Within harmonic transition-state theory on rev-vdW-DF2, the (CH3)3CNH2* → CH3C(CH2)(CH3)NH2* + H* step on an Ru(0001) slab with 1.9 chd per nm² already adsorbed (1.59 nm² cell, chd: 1,3-cyclohexadiene) (remark: this method missed its lab check on clean surfaces' barriers; may be too fast, as any rise to the separated fragments isn't counted) is found to have a log10(k1/s⁻¹), forward step, T = 200 °C of 6.8, a log10(k1/s⁻¹), forward step, T = 300 °C of 7.7 and a log10(k1/s⁻¹), forward step, T = 400 °C of 8.4. Within harmonic transition-state theory on rev-vdW-DF2, the reaction CH3CHO* → CH3CO* + H* on Pt(111) (remark: this method missed its lab check on barriers) is found to have a log10(k1/s⁻¹), forward step, T = 200 °C of 12.4, a log10(k1/s⁻¹), forward step, T = 300 °C of 12.4, a log10(k1/s⁻¹), forward step, T = 400 °C of 12.5, a log10 of the reverse rate constant in s⁻¹ at 300 °C, per site at unit coverages of 2.7 and a log10 of the fraction of gas-phase collisions with the surface that lead to reaction at 300 °C of -0.9. Within harmonic transition-state theory on RPBE//rev-vdW-DF2, the reaction Ni(tmeda)Cl2* + H* → Ni(tmeda)Cl* + HCl* on Al-terminated Ni2Al3(10-11) (tmeda: tetramethylethylenediamine) (remark: the path may rise further; only an estimate, as no saddle converged) is found to have a base-10 logarithm of the per-site forward rate constant in s⁻¹ at 200 °C and unit coverages of -13.0, a base-10 logarithm of the per-site forward rate constant in s⁻¹ at 300 °C and unit coverages of -8.1, a base-10 logarithm of the per-site forward rate constant in s⁻¹ at 400 °C and unit coverages of -4.7 and a log10 of the reverse rate constant in s⁻¹ at 300 °C, per site at unit coverages of 2.0. the reaction Ir(C2H4)2(acac)* + H* → Ir(C2H4)2* + Hacac* on Ir(211) precovered with 5.5 H per nm² (1.82 nm² cell, Hacac: acetylacetone (enol), acac: acetylacetonate) was studied in harmonic transition-state theory on optB88-vdW//rev-vdW-DF2 (remark: the same calculation in rev-vdW-DF2 missed its lab check on clean surfaces' barriers; the barrier may be too low, as DFT didn't follow the whole path; DFT didn't follow the whole path; may be too fast, as any rise to the separated fragments isn't counted), where its base-10 logarithm of the per-site forward rate constant in s⁻¹ at 200 °C and unit coverages equals 5.3, its base-10 logarithm of the per-site forward rate constant in s⁻¹ at 300 °C and unit coverages equals 6.8 and its base-10 logarithm of the per-site forward rate constant in s⁻¹ at 400 °C and unit coverages equals 7.8. Within harmonic transition-state theory on r2SCAN+rVV10//rev-vdW-DF2, the reaction MoI4* + H* → MoI3* + HI* on Si-terminated Mo3Si(110) precovered with 14.8 H per nm² (1.35 nm² cell) (remark: the same calculation in rev-vdW-DF2 missed its lab check on clean surfaces' barriers; the layer rearranges into a higher form than its reference, and a lower one may exist; an adsorbed state may be short-lived; the barrier may be far too high, as the path may not begin at the reactant's lowest pose; only an estimate, as no saddle converged; may be too fast, as any rise to the separated fragments isn't counted) is found to have a base-10 logarithm of the per-site forward rate constant in s⁻¹ at 200 °C and unit coverages of -13.5, a base-10 logarithm of the per-site forward rate constant in s⁻¹ at 300 °C and unit coverages of -8.7 and a base-10 logarithm of the per-site forward rate constant in s⁻¹ at 400 °C and unit coverages of -5.3. Within harmonic transition-state theory on r2SCAN+rVV10//rev-vdW-DF2, the fragmentation of surface-bound CHCHCH into C2H2 and CH adsorbates on NiSi(010) (Ni and Si in the terminating layer, unit cell edges b < a < c) (remark: the same calculation in rev-vdW-DF2 missed its lab check on barriers; the barrier may be too low, as DFT didn't follow the whole path) is found to have a log10(k1/s⁻¹), forward step, T = 200 °C of 3.1, a log10(k1/s⁻¹), forward step, T = 300 °C of 4.8, a log10(k1/s⁻¹), forward step, T = 400 °C of 6.1 and a log10 of the reverse rate constant in s⁻¹ at 300 °C, per site at unit coverages of 2.0. AlCl3F* → AlCl3* + F* on Al/Ru-terminated RuAl(110) was studied in harmonic transition-state theory on rev-vdW-DF2 (remark: this method missed its lab check on barriers; DFT didn't follow the whole path), where its log10(k1/s⁻¹), forward step, T = 200 °C equals 5.1, its log10(k1/s⁻¹), forward step, T = 300 °C equals 6.4, its log10(k1/s⁻¹), forward step, T = 400 °C equals 7.4 and its log10 of the reverse rate constant in s⁻¹ at 300 °C, per site at unit coverages equals 7.8. SiH3N(CH3)2* dissociation into SiH2N(CH3)2* and H* on Si-terminated CoSi2(111) with 9.0 preadsorbed Cl atoms per nm² (in-plane cell area 1.12 nm²) was studied in harmonic transition-state theory on r2SCAN+rVV10//rev-vdW-DF2 (remark: the same calculation in rev-vdW-DF2 missed its lab check on clean surfaces' barriers; the surface itself rearranges; the layer rearranges into a higher form than its reference, and a lower one may exist; may include a further rebuilding of the surface; may be too fast, as any rise to the separated fragments isn't counted), where its log10(k1/s⁻¹), forward step, T = 200 °C equals -4.7, its log10(k1/s⁻¹), forward step, T = 300 °C equals -1.9, its log10(k1/s⁻¹), forward step, T = 400 °C equals 0.1 and its log10 of the reactive sticking coefficient at 300 °C, neglecting site blocking by the layer equals -14.6. Within harmonic transition-state theory on rev-vdW-DF2, the reaction Si3H8* → SiH3SiH2* + SiH3* on Si-terminated IrSi(011) (axes b < a < c) precovered with 2.5 CH2CHCH2 per nm² (in-plane cell area 1.57 nm²) (remark: this method missed its lab check on clean surfaces' barriers; it may split as it lands; the layer rearranges into a higher form than its reference, and a lower one may exist; the path may rise further; only an estimate, as no saddle converged; further bonds break past the saddle) is found to have a log10(k1/s⁻¹), forward step, T = 200 °C of 4.2, a log10(k1/s⁻¹), forward step, T = 300 °C of 5.5 and a log10(k1/s⁻¹), forward step, T = 400 °C of 6.4. the reaction Ni(acac)2* → Ni(acac)* + acac* on Al/Ni-terminated NiAl(110) precovered with 21.9 Ni per nm² (1.64 nm² cell, acac: acetylacetonate) was studied in harmonic transition-state theory on r2SCAN+rVV10//rev-vdW-DF2 (remark: the same calculation in rev-vdW-DF2 missed its lab check on clean surfaces' barriers; may include the slab's own magnetism; the program warned about an electronic state; only an estimate, as no saddle converged; may be too fast, as any rise to the separated fragments isn't counted), where its log10(k1/s⁻¹), forward step, T = 200 °C equals 11.0, its log10(k1/s⁻¹), forward step, T = 300 °C equals 11.6 and its log10(k1/s⁻¹), forward step, T = 400 °C equals 12.0. Within harmonic transition-state theory on RPBE//rev-vdW-DF2, AlH2Cl(ads) → AlH2(ads) + Cl(ads) on Al/Cu-terminated η2-CuAl(001) in the b < c < a axis setting is found to have a log10(k1/s⁻¹), forward step, T = 200 °C of 7.0, a log10(k1/s⁻¹), forward step, T = 300 °C of 7.9, a log10(k1/s⁻¹), forward step, T = 400 °C of 8.6, a log10 of the reverse rate constant in s⁻¹ at 300 °C, per site at unit coverages of 8.9 and a log10 of the fraction of gas-phase collisions with the surface that lead to reaction at 300 °C of 0.0. C2H5* dissociation into CH3CH* and H* on Al-terminated Al3Ti(110) with 10.7 preadsorbed C atoms per nm² (in-plane cell area 1.4 nm²) was studied in harmonic transition-state theory on rev-vdW-DF2 (remark: this method missed its lab check on clean surfaces' barriers; the surface itself rearranges; the layer rearranges into a lower form than its reference; the layer has a lower arrangement that the search missed; the barrier may be too high, as the path starts above the reactants' lowest state; counts from the reactant's rearranged layer; the top may be too high, as its layer is in a higher form than the reactant's; may include a further rebuilding of the surface), where its log10(k1/s⁻¹), forward step, T = 200 °C equals -6.2, its log10(k1/s⁻¹), forward step, T = 300 °C equals -3.0 and its log10(k1/s⁻¹), forward step, T = 400 °C equals -0.7.